Relaxed structures from a DFT study of these cases:
- cleavage on the (10-10) plane of Mg (P63/mmc)
- the (10-10) surface of Mg (P63/mmc); cut between atomic planes 1.83 Å apart

They can include metastable forms, forms that only their symmetry keeps from distorting, and reference structures, such as a clean host or a free molecule. Many lattices were held, and may come from another functional. Learned potentials proposed many of the starting structures, and made any amorphous part.

A slab (12 Mg atoms), relaxed in r2SCAN with the first 2 atoms held:
12
Lattice="3.1731 0 0 0 5.1448 0 0 0 29.9" pbc="T T F"
Mg 1.587 3.859 14.494
Mg 0 1.286 15.41
Mg 0 3.859 6.563
Mg 1.587 3.859 9.137
Mg 0 1.286 9.803
Mg 0 3.859 11.789
Mg 1.587 1.286 12.615
Mg 0 3.859 17.288
Mg 1.587 1.286 18.115
Mg 1.587 3.859 20.101
Mg 0 1.286 20.767
Mg 1.587 1.286 23.341

A slab (12 Mg atoms), relaxed in r2SCAN with the first 4 atoms held:
12
Lattice="3.1731 0 0 0 5.1448 0 0 0 27.2" pbc="T T F"
Mg 3.171 3.859 11.746
Mg 1.584 1.287 12.662
Mg 1.584 3.859 14.494
Mg 3.171 1.287 15.41
Mg 0.001 3.862 6.313
Mg 1.586 1.289 7.077
Mg 1.589 3.862 9.026
Mg 0.001 1.288 9.872
Mg 3.168 3.858 17.284
Mg 1.58 1.284 18.13
Mg 1.582 3.857 20.08
Mg 3.168 1.283 20.843
